First-principles data

According to DFT-r2SCAN, LiSr3SbO6 (R-3c) has a mean on site force constant (Li) of 33 N/m, a mean on site force constant (Sr) of 130 N/m, a mean on site force constant (Sb) of 617 N/m and a mean on site force constant (O) of 167 N/m.
According to DFT-r2SCAN, the strontium gallium aluminum sulfide SrGaAlS4 (#125) has a mean on site force constant (Sr) of 58 N/m, a mean on site force constant (Ga) of 184 N/m, a mean on site force constant (Al) of 226 N/m and a mean on site force constant (S) of 140 N/m.